Calculated properties

Crystal; Symmetry; Case; Theory; Remark; Result
LiAuC₂ (lithium gold carbide); P-6m2; -; PET-OMat-S (machine-learned potential); -; formation enthalpy 0.2 eV per atom
RhAl₆Ge₂ (rhodium aluminum germanide); P31m; neutral rhodium on the germanium site (RhGe), calculated in a cell of 54 atoms; r2SCAN meta-GGA; -; density of electronic states g(E) within roughly 0.4 eV on either side of the Fermi level 0.247 states/eV per atom
Hf4Ti4C5; R3m; -; mBEEF; doubtful: the average over energy may be far from the value at the Fermi level itself, and can even change the other way; density of electronic states g(E) within roughly 0.4 eV on either side of the Fermi level 0.431 states/eV per atom
Ag-Au-In compound Ag₃Au₂In; P1; -; BLYP; -; calculated energy gap 0.0 eV
HfZrS₆ (hafnium zirconium sulfide); Pm; -; DFT-LDA; -; m_e* 0.69 m_e
IrSF; -; lead atom occupying an iridium lattice site (PbIr) in a sheet, site fraction 1/12; r2SCAN meta-GGA; doubtful; workfunction 5.5 eV
Mo₃VSe₄Te₄; P3m1; -; HSE06 hybrid DFT; doubtful: it includes the strain energy of another functional's geometry; formation enthalpy -0.6 eV per atom
ZrTiV₂N₄ (zirconium titanium vanadium nitride); R3m; nickel atom occupying a vanadium lattice site (Ni_V) (site 1 of 4), x_Ni = 8.33%; DFT (PBEsol); doubtful: the cells may differ in a second way, such as a distortion that only some of them made, so their differences needn't come from the stated change; mean distance between the dopant and its 6 nearest neighbours 2.195 Å